crystal  space group  method  result
Ca$_{2}$GdOsO$_{6}$  C2/m  r2SCAN  electron mass (at 2° from the normal to the bc plane) 0.67 m_e; electron mass (along b) 1.1 m_e; electron mass (at 2° from c) 1.1 m_e
AgHfCl$_{6}$  C2/m  r2SCAN+rVV10  electron mass (at 10° from [10−1]) 5.4 m_e; electron mass (along b) 17 m_e; electron mass (at 15° from [101]) 49 m_e
K2PdBr2Cl2  Pmm2  r2SCAN+rVV10  electron mass (along b) 0.61 m_e; electron mass (along c) 0.64 m_e; electron mass (along a) 6.7 m_e
SrYAgS$_{3}$  C2/m  r2SCAN  electron mass (along b) 0.35 m_e; electron mass (along c) 0.37 m_e; electron mass (normal to the bc plane) 1.1 m_e
alpha-NaFeO2-type SrHfN2  R-3m  r2SCAN  electron mass (in the ab plane) 0.30 m_e; electron mass (along c) 0.28 m_e
AcBiPa$_{2}$O$_{8}$  Pmmm  r2SCAN  electron mass (along b) 1.3 m_e; electron mass (along a) 1.5 m_e; electron mass (along c) 1.5 m_e
KCu$_{3}$P$_{3}$O$_{8}$F$_{6}$  C2/c  r2SCAN  electron mass (at 6° from the normal to the bc plane) 23 m_e; electron mass (along b) 44 m_e
Na$_{3}$AlF$_{6}$  P2$_{1}$/c  r2SCAN  electron mass (at 20° from the normal to the ab plane) 0.58 m_e; electron mass (across that direction) 0.57 m_e
Cu$_{3}$MoO$_{3}$F$_{3}$  R3  r2SCAN  electron mass (in the ab plane) 1.0 m_e; electron mass (along c) 3.9 m_e
ZnUF6  C2/m  r2SCAN+U  electron mass (at 25° from [101]) 7.0 m_e; electron mass (at 9° from [10−1]) 8.2 m_e; electron mass (along b) 11 m_e
Bi$_{3}$FeO$_{6}$  Cmc2$_{1}$  r2SCAN+U  electron mass (along b) 1.6 m_e; electron mass (along c) 1.8 m_e; electron mass (along a) 1.9 m_e
C6H4AgN3O3  P2_1/c  r2SCAN+rVV10  electron mass (along b) 6.8 m_e; electron mass (along a) 9.1 m_e
RbK2NpS4  P2/m  r2SCAN+rVV10  electron mass (along b) 3.6 m_e; electron mass (at 4° from [101]) 42 m_e; electron mass (at 7° from [10−1]) 44 m_e
Ca$_{3}$ThZr$_{2}$N$_{6}$  C2/m  r2SCAN  electron mass (along [101]) 0.32 m_e; electron mass (along b) 0.35 m_e; electron mass (at 2° from [10−1]) 0.61 m_e
Li$_{2}$Nb$_{4}$O$_{11}$  C2/m  r2SCAN+rVV10  electron mass (along b) 0.69 m_e; electron mass (normal to the ab plane) 2.7 m_e
K2NiAs2  Cmcm  r2SCAN+rVV10  electron mass (along a) 0.12 m_e; electron mass (along c) 0.87 m_e; electron mass (along b) 24 m_e